DFT results

Nb₃Mo₃Al₂ (#155) / DFT (r2SCAN) / phonon-limited electrical resistivity at 300 K in the lowest-resistivity direction 117.78 μΩ-cm
Nb₂Cu (#69) / DFT (r2SCAN) / phonon-limited electrical resistivity at 300 K in the lowest-resistivity direction 14.32 μΩ-cm
Ti₃CAs (#63), spin-orbit: if heavy / DFT (r2SCAN) / phonon-limited electrical resistivity at 300 K in the lowest-resistivity direction 20.87 μΩ-cm / resistivity anisotropy ρ_max/ρ_min 2.72 / Ziman resistivity ρ_e-ph at T = 77 K (r²SCAN plus SOC correction, if any) 2.63 μΩ-cm / temperature coefficient of the phonon-limited resistivity at 300 K (r2SCAN, with any spin-orbit correction) 0.425 % per K / r2SCAN Drude scattering time τ of electrons at 300 K, including any SOC correction 15.3 fs / plasma frequency (r2SCAN, with any SOC correction) 3.07 eV
TaMoBeB (#38) / DFT (r2SCAN) / phonon-limited electrical resistivity at 300 K in the lowest-resistivity direction 15.88 μΩ-cm